Simulation summary

When Cd6SSe6Sn (space group R3m) is calculated with r2SCAN, the c33 is 107.4 GPa, the c44 is 32.66 GPa, the Poisson's ratio (Voigt–Reuss–Hill average) is 0.304, the longitudinal wave velocity of the polycrystalline aggregate is 4.055 km/s, the vt (polycrystal) is 2.150 km/s and the θD^el is 251.1 K.
We ran LDA on Ir3Si2 (space group P-3m1) (-2% biaxial strain in the (0001) plane) and found that its atomic volume is 14 Å³ per atom.
We ran r2SCAN+D3(BJ) on C6H13ClN2 (space group Cmc21) (at 3 GPa) and found that its computed electronic band gap is 5.2 eV.
We ran r2SCAN+rVV10 on Ge2NiRuSi2 (space group R-3m) and found that its electronic DOS in a window of about ±0.2 eV centered on the Fermi energy is 0.366 states/eV per atom.